Calculated properties

- InGaZnO₄ (amorphous), O atom (bonded to 2 In and 1 Zn; 3.62 Å from the defect) at an O vacancy (charge 0; the missing O was bonded to 3 In and 1 Ga; nearest metals Ga at 1.8 Å, In at 2.0 Å, In at 2.3 Å, In at 2.6 Å and Ga at 3.6 Å): r2SCAN meta-GGA (remark: not checked against measurements; a learned potential made the glass; it may ionize in a larger cell; with the core hole its sign may differ) initial-state O 1s binding-energy shift (relative to its element's mean in the defect-free film) -0.39 eV, initial-state O 1s binding-energy shift (relative to the same atom without the defect) 0.02 eV